Simulation summary

ordered Mg0.25Cd0.25Hg0.5Se (P-1) was studied in LDA (remark: doubtful: it includes the strain energy of another functional's geometry), where its E_mix (ref. MgHgSe2 and CdHgSe2, both C2/c) equals 1.936 meV/atom.
Within HSE06, MgCd3Hg4Se8 (C2) (remark: doubtful: it includes the strain energy of another functional's geometry) is found to have an E_mix (ref. MgHgSe2 and CdHgSe2, both C2/c) of 0.386 meV/atom.